Computed values

Q: What does HSE06 on r²SCAN geometries give for indium(III) arsenide (space group F-43m, cubic) (strained along the (110) plane normal, no lateral cell relaxation) (remark: not checked against measurements)?
A: The theoretical strength in uniaxial strain estimated at the r2SCAN peak-stress strain is 11.4 GPa.

Task: estimate the GGA-PBEsol result for ruthenium monosilicide (space group Pm-3m, cubic) (strained along the (110) plane normal, no lateral cell relaxation) (remark: not checked against measurements; in r2SCAN an instability sets in before the peak).
Answer: ideal strength with lateral strains fixed at zero (first peak in true stress) 38.4 GPa and critical engineering strain ε_c at peak tensile stress 24 %

Q: What does RPBE give for germanium monotelluride (space group R3m, rhombohedral) (polar rhombohedral structure, in uniaxial strain normal to (11-20), lateral lattice held) (remark: not checked against measurements; in r2SCAN an instability sets in before the peak)?
A: The ideal strength with lateral strains fixed at zero (first peak in true stress) is 7.09 GPa and the critical engineering strain ε_c at peak tensile stress is 24 %.